MS0 predicts that the hexagonal Ba1 Cd1 O1 Po1(11-20) surface [P6_3mc] (11.1 Å film) has an ionization potential of 4.50 eV.
PBEsol gives the orthorhombic Al1 As2 Ga2 P1(010) surface [Imm2] (7.9 Å film) an ionization potential of 5.19 eV.
HSE06 predicts that a two-dimensional crystal of Bi1 Sb1 Se1 Te2 has an ionization potential of 5.45 eV.
r²SCAN predicts that a (11-20) thin film of K1 S2 Yb1 (about 8 Å thick, with Cs for the outermost K) (remark: 4f levels left out) has an ionization potential of 4.35 eV.